Relaxed structures from a DFT study of Ga on Si's site at the C core of the 90° Shockley partial in SiC (F-43m)

They can include metastable forms and reference structures, such as a clean host or a free molecule. Learned potentials proposed many of the starting structures, and made any amorphous part.

The defect in the dipole's cell (C288GaSi287, charge -1), relaxed in r2SCAN:
576
Lattice="15.0888 -15.1411 0.0158 16.9147 15.1411 -0.0209 0 0 12.3218" pbc="T T T"
Si 17.455 -12.286 0.013
C 12.053 -10.413 0.013
Si 13.834 -9.78 0.012
C 8.441 -7.871 0.014
C 13.823 -7.882 0.008
Si 15.607 -7.255 0.007
C 15.645 -5.363 0.005
C 20.924 -5.386 0.004
Si 22.697 -4.791 0.021
Si 6.601 -4.692 0.012
Si 17.432 -4.735 0.003
C 22.742 -2.911 0.019
C 27.848 -2.929 0.002
C 6.525 -2.801 0.006
C 17.537 -2.846 0
Si 2.875 -2.196 0.011
Si 14.034 -2.197 0.002
C 2.623 -0.308 0.03
C 14.294 -0.314 0.003
Si 0.815 0.32 0.004
Si 6.051 0.361 0.017
C 16.278 2.211 -0.003
C 27.264 2.162 0.007
Si 18.081 2.842 -0.006
Si 29.039 2.824 0.001
Si 12.825 2.899 -0.001
C 18.154 4.732 0
C 23.549 4.685 0.027
C 12.868 4.763 0.005
Si 25.351 5.341 0.003
Si 14.63 5.378 0.002
Si 19.952 5.354 0.005
C 9.34 7.239 -0.004
C 14.637 7.253 0.005
C 19.968 7.253 0.002
Si 11.105 7.852 0.018
Si 16.402 7.887 -0.001
Si 21.757 7.888 0.007
C 11.082 9.711 0.044
C 16.366 9.77 -0.006
C 21.732 9.791 -0.003
Si 12.83 10.353 0.003
Si 18.128 10.408 -0.007
C 18.034 12.296 -0.016
Si 14.467 12.904 -0.013
Si 10.914 0.501 0.138
Si 23.549 2.754 0.066
Si 24.508 -2.33 0.16
C 25.016 -0.517 0.563
C 26.521 -0.534 1.214
Si 8.814 0.506 1.166
C 9.411 -2.729 1.449
C 20.031 -10.368 1.531
Si 16.504 -9.773 1.548
C 11.131 -7.878 1.547
C 16.492 -7.885 1.546
C 21.775 -7.885 1.537
Si 12.93 -7.251 1.549
Si 18.261 -7.252 1.544
Si 23.546 -7.295 1.549
C 18.292 -5.37 1.543
C 7.55 -5.292 1.548
C 12.967 -5.348 1.548
Si 20.067 -4.755 1.544
Si 9.368 -4.658 1.509
Si 14.773 -4.729 1.546
C 20.148 -2.871 1.539
C 14.879 -2.835 1.548
Si 26.954 -2.316 1.54
Si 16.697 -2.204 1.539
Si 11.338 -2.15 1.527
C 22.167 -0.383 1.49
C 16.935 -0.318 1.526
Si 18.762 0.31 1.498
Si 30.18 0.301 1.528
C 3.26 2.228 1.534
C 13.648 2.22 1.54
C 18.961 2.199 1.527
C 8.449 2.319 1.466
Si 15.426 2.85 1.54
Si 20.798 2.803 1.533
Si 4.981 2.903 1.517
Si 10.2 2.947 1.524
C 15.496 4.736 1.542
C 20.847 4.709 1.542
C 26.237 4.691 1.531
C 10.22 4.794 1.538
Si 6.696 5.401 1.507
Si 11.99 5.381 1.544
Si 17.276 5.368 1.54
C 17.292 7.257 1.54
C 22.668 7.254 1.55
Si 13.748 7.875 1.547
Si 19.072 7.891 1.54
C 13.715 9.748 1.548
C 19.042 9.786 1.536
Si 15.464 10.394 1.534
Si 20.821 10.432 1.536
C 15.377 12.269 1.521
Si 17.11 12.93 1.522
C 16.905 14.82 1.51
C 13.048 -12.937 1.553
Si 14.806 -12.3 1.554
C 14.739 -10.405 1.55
Si 11.131 -9.799 1.556
Si 7.545 -7.226 1.559
C 23.54 -5.45 1.557
Si 25.291 -4.837 1.622
C 3.826 -2.813 1.556
Si 21.924 -2.273 1.552
Si 5.61 -2.143 1.569
C 5.339 -0.256 1.614
C 11.757 -0.298 1.589
Si 3.48 0.342 1.564
Si 13.501 0.329 1.558
Si 26.276 2.746 1.563
Si 22.657 5.328 1.568
C 11.989 7.242 1.555
C 25.254 -3.001 1.707
C 24.386 2.108 1.653
Si 23.928 0.227 1.858
C 9.093 -0.275 2.893
Ga 27.396 0.278 2.931
Si 8.601 -2.102 3.022
C 29.384 -0.37 3.028
Si 21.343 0.268 3.017
Si 7.578 2.947 3.015
C 7.58 4.801 3.042
C 15.714 -12.928 3.091
Si 17.461 -12.289 3.094
C 12.061 -10.402 3.091
C 17.395 -10.403 3.088
Si 13.835 -9.776 3.089
Si 19.148 -9.762 3.081
C 8.441 -7.874 3.097
C 13.828 -7.879 3.087
C 19.132 -7.889 3.083
Si 15.609 -7.254 3.086
Si 20.896 -7.275 3.079
Si 10.237 -7.227 3.085
C 15.647 -5.364 3.084
C 20.904 -5.418 3.084
C 10.257 -5.297 3.072
Si 22.671 -4.846 3.09
Si 12.081 -4.702 3.087
Si 17.433 -4.735 3.083
Si 6.652 -4.634 3.094
C 22.676 -3.021 3.087
C 27.848 -2.89 3.097
C 12.165 -2.803 3.096
C 17.535 -2.848 3.08
C 6.647 -2.666 3.092
Si 2.866 -2.198 3.09
Si 14.025 -2.19 3.09
Si 19.327 -2.224 3.076
C 2.628 -0.307 3.089
C 14.296 -0.307 3.111
C 19.545 -0.336 3.056
Si 0.822 0.318 3.073
Si 10.865 0.348 3.091
Si 16.105 0.324 3.085
C 11.015 2.237 3.059
C 16.285 2.211 3.077
C 21.658 2.156 3.096
C 27.231 2.283 3.074
C 5.823 2.351 3.069
Si 18.088 2.84 3.072
Si 29.015 2.829 3.066
Si 12.79 2.855 3.075
C 12.847 4.734 3.083
C 18.16 4.734 3.078
C 23.547 4.683 3.128
Si 25.354 5.335 3.088
Si 9.343 5.4 3.073
Si 14.619 5.364 3.081
Si 19.959 5.357 3.082
C 14.63 7.243 3.084
C 9.339 7.251 3.081
C 19.978 7.264 3.08
Si 11.109 7.85 3.1
Si 16.397 7.882 3.08
Si 21.773 7.906 3.085
C 11.092 9.7 3.126
C 16.362 9.767 3.077
C 21.763 9.831 3.076
Si 12.827 10.373 3.091
Si 18.124 10.407 3.074
C 18.028 12.294 3.066
Si 14.479 12.919 3.058
Si 6.014 0.501 3.216
Si 23.542 2.752 3.187
Si 24.361 -2.347 3.264
C 23.846 -0.514 3.731
Si 8.106 0.511 4.25
C 22.304 -0.503 4.402
C 8.439 2.321 4.55
C 13.036 -12.939 4.624
Si 14.801 -12.304 4.629
C 14.736 -10.408 4.63
C 20.03 -10.364 4.631
Si 11.149 -9.776 4.63
Si 16.502 -9.776 4.628
C 11.141 -7.864 4.625
C 16.489 -7.887 4.626
C 21.778 -7.882 4.62
Si 18.259 -7.256 4.623
Si 23.547 -7.284 4.636
Si 7.544 -7.227 4.638
Si 12.936 -7.246 4.625
C 18.288 -5.376 4.623
C 23.544 -5.432 4.643
C 7.549 -5.296 4.634
C 12.973 -5.348 4.623
Si 20.062 -4.767 4.622
Si 9.365 -4.66 4.624
Si 14.776 -4.729 4.624
C 20.136 -2.894 4.62
C 3.809 -2.831 4.625
C 14.886 -2.84 4.624
C 9.403 -2.731 4.62
Si 21.91 -2.329 4.609
Si 26.957 -2.255 4.636
Si 16.699 -2.204 4.62
Si 5.575 -2.144 4.63
C 26.709 -0.408 4.619
C 16.938 -0.319 4.62
Si 3.418 0.334 4.649
Si 13.437 0.34 4.647
Si 18.742 0.314 4.601
Si 30.164 0.3 4.569
C 3.254 2.228 4.624
C 13.636 2.221 4.62
C 18.948 2.204 4.616
Si 15.424 2.847 4.616
Si 20.778 2.818 4.62
Si 26.342 2.825 4.633
Si 4.977 2.909 4.621
Si 10.194 2.902 4.598
C 15.494 4.734 4.62
C 20.84 4.72 4.627
C 26.273 4.735 4.633
C 10.216 4.766 4.608
Si 22.65 5.34 4.649
Si 6.698 5.4 4.593
Si 11.984 5.371 4.625
Si 17.276 5.364 4.619
C 11.988 7.235 4.636
C 17.291 7.254 4.62
C 22.665 7.261 4.631
Si 13.748 7.871 4.625
Si 19.071 7.886 4.62
C 13.716 9.742 4.625
C 19.038 9.779 4.614
Si 15.464 10.395 4.618
Si 20.815 10.422 4.615
C 15.376 12.275 4.608
Si 17.111 12.932 4.606
C 16.909 14.823 4.599
Si 25.302 -4.825 4.681
C 25.276 -2.981 4.738
Si 11.295 -2.152 4.651
C 5.165 -0.282 4.683
C 11.575 -0.268 4.694
C 24.56 2.142 4.744
Si 25.002 0.247 4.962
C 7.826 -0.282 5.961
Si 21.514 0.259 6.044
Si 8.319 -2.136 6.094
C 19.631 -0.339 6.101
C 29.365 -0.341 6.132
Si 27.561 0.256 6.085
C 21.689 2.158 6.137
C 5.874 2.256 6.145
Si 7.588 2.934 6.102
C 7.579 4.789 6.128
Si 9.345 5.387 6.147
C 18.034 12.296 6.15
Si 14.469 12.907 6.143
C 15.71 -12.926 6.174
Si 17.456 -12.286 6.174
C 12.054 -10.413 6.173
C 17.395 -10.397 6.169
Si 13.834 -9.78 6.171
Si 19.147 -9.744 6.163
C 8.441 -7.87 6.182
C 13.824 -7.881 6.168
C 19.137 -7.87 6.164
Si 15.608 -7.255 6.167
Si 20.907 -7.255 6.161
Si 10.241 -7.236 6.166
C 15.645 -5.363 6.166
C 20.928 -5.383 6.166
C 10.272 -5.323 6.152
Si 22.702 -4.786 6.181
Si 6.601 -4.692 6.173
Si 12.09 -4.713 6.163
Si 17.433 -4.735 6.163
C 22.752 -2.902 6.184
C 27.846 -2.922 6.17
C 6.525 -2.801 6.168
C 12.195 -2.821 6.161
C 17.538 -2.845 6.161
Si 2.875 -2.196 6.175
Si 14.034 -2.197 6.163
Si 19.338 -2.221 6.151
C 2.623 -0.308 6.199
C 14.293 -0.313 6.164
Si 0.817 0.32 6.17
Si 16.093 0.323 6.151
Si 6.051 0.362 6.179
C 16.278 2.211 6.158
C 27.266 2.162 6.169
C 11.072 2.346 6.153
Si 18.081 2.842 6.154
Si 23.55 2.755 6.223
Si 29.04 2.825 6.154
Si 12.825 2.899 6.16
C 18.154 4.733 6.161
C 23.548 4.686 6.191
C 12.868 4.764 6.165
Si 25.351 5.341 6.168
Si 14.63 5.378 6.162
Si 19.952 5.354 6.165
C 9.341 7.24 6.157
C 14.637 7.254 6.165
C 19.968 7.253 6.163
Si 11.105 7.852 6.179
Si 16.402 7.887 6.161
Si 21.757 7.889 6.168
C 11.082 9.711 6.206
C 16.366 9.77 6.159
C 21.732 9.791 6.158
Si 12.829 10.358 6.166
Si 18.128 10.409 6.155
Si 24.526 -2.323 6.33
Si 10.914 0.501 6.299
C 25.046 -0.503 6.787
Si 8.814 0.506 7.327
C 26.585 -0.491 7.495
C 9.411 -2.729 7.61
C 22.163 -0.382 7.647
C 8.449 2.319 7.627
C 13.052 -12.935 7.711
Si 14.812 -12.298 7.713
C 14.738 -10.406 7.711
C 20.031 -10.367 7.692
Si 11.13 -9.805 7.713
Si 16.504 -9.773 7.709
C 11.13 -7.883 7.709
C 16.491 -7.885 7.707
C 21.776 -7.883 7.698
Si 12.929 -7.254 7.709
Si 18.261 -7.252 7.705
Si 23.547 -7.294 7.71
Si 7.544 -7.225 7.722
C 12.966 -5.351 7.709
C 18.292 -5.37 7.704
C 23.543 -5.448 7.718
C 7.55 -5.291 7.71
Si 20.067 -4.754 7.705
Si 9.367 -4.658 7.67
Si 14.772 -4.73 7.707
C 20.148 -2.871 7.699
C 3.827 -2.813 7.718
C 14.878 -2.836 7.708
Si 21.924 -2.272 7.712
Si 26.966 -2.327 7.716
Si 16.696 -2.205 7.699
Si 5.61 -2.143 7.73
Si 11.338 -2.15 7.688
C 16.935 -0.318 7.686
Si 3.482 0.343 7.728
Si 13.501 0.329 7.719
Si 18.761 0.31 7.657
Si 30.172 0.309 7.674
C 3.261 2.229 7.696
C 13.648 2.219 7.701
C 18.96 2.199 7.688
Si 26.271 2.728 7.711
Si 15.426 2.85 7.7
Si 20.797 2.803 7.693
Si 4.982 2.904 7.678
Si 10.2 2.947 7.685
C 15.496 4.736 7.702
C 20.846 4.71 7.704
C 26.242 4.672 7.702
C 10.22 4.794 7.699
Si 22.655 5.33 7.728
Si 6.697 5.401 7.668
Si 11.99 5.381 7.704
Si 17.276 5.367 7.701
C 11.99 7.241 7.716
C 17.292 7.257 7.702
C 22.667 7.255 7.711
Si 13.749 7.873 7.707
Si 19.072 7.89 7.702
C 13.715 9.746 7.709
C 19.043 9.786 7.698
Si 15.463 10.395 7.698
Si 20.821 10.431 7.697
C 15.372 12.278 7.687
Si 17.109 12.93 7.686
C 16.891 14.82 7.684
Si 25.294 -4.839 7.784
C 5.34 -0.256 7.776
C 11.757 -0.298 7.75
C 24.381 2.11 7.818
C 25.264 -3.001 7.874
Si 23.913 0.231 8.034
C 9.093 -0.275 9.054
Si 27.393 0.264 9.119
C 17.395 -10.403 9.249
Si 13.832 -9.784 9.25
Si 19.149 -9.761 9.242
C 13.823 -7.886 9.248
C 19.132 -7.889 9.243
Si 15.607 -7.257 9.246
Si 20.896 -7.275 9.24
Si 10.236 -7.23 9.246
C 15.645 -5.366 9.245
C 20.903 -5.418 9.245
C 10.257 -5.299 9.233
Si 12.081 -4.703 9.248
Si 17.431 -4.736 9.243
C 22.674 -3.021 9.247
C 17.533 -2.849 9.24
Si 19.325 -2.225 9.236
Si 8.601 -2.102 9.183
C 19.542 -0.336 9.216
C 29.278 -0.337 9.176
Si 0.82 0.321 9.235
Si 16.105 0.323 9.246
Si 21.338 0.267 9.178
C 11.015 2.237 9.22
C 16.285 2.211 9.238
C 27.242 2.167 9.226
C 5.823 2.352 9.23
Si 18.088 2.84 9.233
Si 29.03 2.816 9.224
Si 7.578 2.947 9.176
Si 12.79 2.855 9.236
C 12.847 4.734 9.243
C 18.16 4.733 9.239
C 7.58 4.801 9.203
Si 25.353 5.33 9.248
Si 9.343 5.399 9.234
Si 14.62 5.362 9.242
Si 19.958 5.357 9.243
C 14.631 7.241 9.245
C 9.339 7.251 9.242
C 19.978 7.263 9.241
Si 16.397 7.882 9.241
Si 21.772 7.906 9.246
C 16.362 9.768 9.238
C 21.763 9.83 9.237
Si 18.124 10.406 9.235
C 18.027 12.294 9.227
Si 14.464 12.916 9.218
C 15.715 -12.927 9.253
Si 17.463 -12.288 9.255
C 12.05 -10.421 9.252
C 8.441 -7.879 9.258
Si 22.67 -4.846 9.251
Si 6.652 -4.634 9.255
C 27.848 -2.906 9.264
C 12.165 -2.804 9.257
C 6.647 -2.666 9.254
Si 2.867 -2.198 9.251
Si 14.024 -2.191 9.251
C 2.625 -0.307 9.251
C 14.296 -0.308 9.272
Si 10.865 0.347 9.252
C 21.657 2.156 9.257
Si 23.535 2.758 9.346
C 23.545 4.685 9.289
Si 11.109 7.846 9.262
C 11.092 9.696 9.289
Si 12.828 10.358 9.255
Si 24.358 -2.347 9.422
Si 6.016 0.502 9.377
C 23.832 -0.513 9.879
Si 8.107 0.511 10.411
C 22.298 -0.506 10.564
C 26.725 -0.378 10.692
Si 30.144 0.305 10.741
C 8.439 2.321 10.711
C 16.888 14.823 10.748
C 13.036 -12.939 10.787
Si 14.805 -12.304 10.792
C 14.733 -10.41 10.791
C 20.03 -10.364 10.792
Si 11.148 -9.783 10.793
Si 16.501 -9.776 10.789
C 11.139 -7.871 10.785
C 16.488 -7.888 10.787
C 21.778 -7.882 10.781
Si 18.258 -7.257 10.784
Si 23.547 -7.284 10.797
Si 7.543 -7.227 10.797
Si 12.934 -7.249 10.787
C 12.972 -5.351 10.783
C 18.286 -5.377 10.784
C 23.544 -5.432 10.804
C 7.549 -5.296 10.794
Si 20.06 -4.769 10.783
Si 25.302 -4.826 10.842
Si 9.364 -4.661 10.784
Si 14.775 -4.73 10.785
C 20.132 -2.895 10.779
C 3.81 -2.832 10.785
C 14.885 -2.841 10.785
C 9.403 -2.732 10.78
Si 21.904 -2.333 10.769
Si 26.959 -2.269 10.794
Si 11.295 -2.153 10.812
Si 16.698 -2.205 10.781
Si 5.575 -2.144 10.79
C 5.166 -0.282 10.842
C 16.938 -0.32 10.781
Si 3.421 0.335 10.808
Si 13.437 0.34 10.808
Si 18.742 0.314 10.763
C 3.255 2.229 10.784
C 13.636 2.221 10.781
C 18.948 2.204 10.777
Si 15.424 2.846 10.778
Si 20.777 2.818 10.782
Si 26.339 2.806 10.802
Si 4.978 2.909 10.782
Si 10.195 2.902 10.759
C 15.494 4.733 10.782
C 20.839 4.72 10.788
C 26.277 4.715 10.783
C 10.216 4.766 10.769
Si 22.649 5.341 10.81
Si 6.698 5.399 10.754
Si 11.985 5.37 10.786
Si 17.276 5.364 10.78
C 11.988 7.233 10.798
C 17.291 7.253 10.78
C 22.664 7.261 10.791
Si 13.749 7.866 10.786
Si 19.071 7.885 10.781
C 13.718 9.736 10.786
C 19.039 9.778 10.775
Si 15.462 10.396 10.777
Si 20.815 10.422 10.775
C 15.371 12.284 10.764
Si 17.109 12.931 10.765
C 25.275 -2.977 10.896
C 11.575 -0.268 10.855
C 24.554 2.142 10.898
Si 24.976 0.25 11.099
C 7.827 -0.282 12.122
Si 21.515 0.257 12.21
Si 27.547 0.257 12.241
C 15.709 -12.927 12.333
C 17.395 -10.398 12.33
Si 19.146 -9.745 12.324
C 19.136 -7.871 12.324
Si 20.905 -7.257 12.322
Si 10.241 -7.237 12.326
C 10.272 -5.323 12.312
Si 12.09 -4.713 12.324
C 12.195 -2.821 12.322
Si 19.337 -2.222 12.313
Si 8.319 -2.136 12.254
C 19.632 -0.34 12.262
C 29.353 -0.343 12.298
Si 16.093 0.323 12.313
C 21.69 2.157 12.298
C 5.874 2.256 12.306
C 11.072 2.346 12.314
Si 7.588 2.934 12.263
C 7.579 4.789 12.289
Si 9.345 5.386 12.308
